Computed values

B3LYP-D4/C-PCM with no outer waters predicts that [GeF(OH)<sub>4</sub>]- (solvent: water) (trigonal bipyramidal, singlet) has a germanium–fluorine bond length of 1.864 Å, a shortest Ge–OH bond length of 1.814 Å and a longest Ge–O(hydroxo) distance of 1.887 Å.